Computed values

Calculations on a neutral Ga vacancy (site 3 of 3) in Ga3AlO6 [R3] (40-atom cell, from the pure elements) with SevenNet-0 (machine-learned potential) yield a formation enthalpy of 8.5 eV.
Calculations on the point defect V_N^{×} in zirconium mononitride (ZrN) [P63/mmc, no. 194] (36-atom cell, Zr-rich) with DFT-PBE yield a formation enthalpy of -0.2 eV.
With DFT (r2SCAN), we obtain for the point defect V_O^{×} (next to 3 Al) in sillimanite (Al2O5Si) [Pnma, no. 62] (32-atom cell, from the pure elements) a formation enthalpy of 7.2 eV.
With DFT (r2SCAN), we obtain for the point defect V_Ge^{×} (4-fold site) in Ge5N8Si [F-43m, no. 216] (28-atom cell, from the pure elements) (remark: doubtful: it includes the strain energy of another functional's geometry) a formation enthalpy of 8.5 eV.
With r2SCAN+D3(BJ)-ATM, we obtain for a neutral F interstitial in Ga2ScN3 [P63mc] (48-atom cell, from the pure elements) a formation enthalpy of -1.2 eV.
Calculations on the point defect V_Nb^{×} in yttrium orthoniobate (YNbO4) [P21, no. 4] (24-atom cell, from the pure elements) with DFT-PBE (remark: doubtful: it includes the strain energy of another functional's geometry) yield a formation enthalpy of 13.4 eV.
With DFT (LDA), we obtain for the point defect V_Mg^{×} (site 2 of 2) in Hf3Mg3Tl2 [Amm2, no. 38] (32-atom cell, from the pure elements) a formation enthalpy of 1.1 eV.
Calculations on the point defect V_O^{×} (site 6 of 8) in Al3InMg2O8 [Cm, no. 8] (56-atom cell, from the pure elements) with PBE+D3(BJ) (remark: doubtful: it includes the strain energy of another functional's geometry) yield a formation enthalpy of 5.3 eV.
Calculations on the point defect Nb_In^{×} in In3N4Nb [Pm-3m, no. 221] (32-atom cell, from the pure elements) with DFT-PBEsol yield a formation enthalpy of -3.4 eV.
With DFT (LDA), we obtain for the point defect V_Se^{×} (3-fold site) in magnesium indium selenide (MgIn2Se4) [R-3m, no. 166] (28-atom cell, from the pure elements) (remark: doubtful: it includes the strain energy of another functional's geometry) a formation enthalpy of 2.5 eV.
Calculations on a neutral Cu vacancy in KCu3O2 [R-3m] (24-atom cell, from the pure elements) with MACE-MPA-0 (machine-learned potential) yield a formation enthalpy of -0.9 eV.
Calculations on the point defect V_O^{×} (next to 2 Al and 1 Ge) in Al2Ga2GeO8 [C2/m, no. 12] (39-atom cell, from the pure elements) with WC (remark: doubtful: it includes the strain energy of another functional's geometry) yield a formation enthalpy of 5.1 eV.